Q: What does r²SCAN+rVV10 and r²SCAN give for AlIn4AgSe8 (P-42m, tetragonal)?
A: The single-crystal elastic constant C11 is 50.9 GPa, the single-crystal elastic constant C12 is 31.7 GPa, the single-crystal elastic constant C13 is 25.7 GPa, the single-crystal elastic constant C33 is 40.8 GPa, the single-crystal elastic constant C44 is 18.7 GPa and the single-crystal elastic constant C66 is 26.7 GPa.

Task: estimate the r2SCAN result for TiZrN2 (P4/mmm, tetragonal) (remark: without LO-TO splitting).
Answer: highest optical phonon frequency at Γ 569 cm⁻¹

Task: estimate the r2SCAN result for NaCs2AsO4 (P21/m, monoclinic).
Answer: nearest-neighbour bond length d(As–O) 1.69 Å, nearest-neighbour bond length d(Na–O) 2.30 Å and nearest-neighbour bond length d(Cs–O) 3.05 Å

Q: What does HSE06+SOC give for holes in Mg(BF4)2 (C2/m) (remark: The holes are so heavy that they may hop rather than move in bands, which the calculation assumes)?
A: The (PF/τ)_max (300 K) is 11 ×10¹⁰ W/(m K² s), the (PF/τ)_max (600 K) is 12 ×10¹⁰ W/(m K² s) and the (PF/τ)_max (900 K) is 13 ×10¹⁰ W/(m K² s).